Computed values

orthorhombic SiHBr3 (P212121, no. 19) was studied in HSE06, where its calculated smallest direct gap equals 5.75 eV.
Within HSE06, tetragonal Ba2ZnF6 (I4/mmm, no. 139) is found to have a calculated smallest direct gap of 8.12 eV.
Within r²SCAN+U+rVV10, monoclinic LiFeTiI6 (C2, no. 5) is found to have a calculated smallest direct gap of 1.69 eV.
Within PBE0, hexagonal BaPb2F6 (P-62m, no. 189) is found to have a calculated smallest direct gap of 5.51 eV, a calculated E_g (with SOC) of 4.89 eV, a mass density of 7.42 g/cm^3 and an energy relative to competing phases of 50 meV atom⁻¹.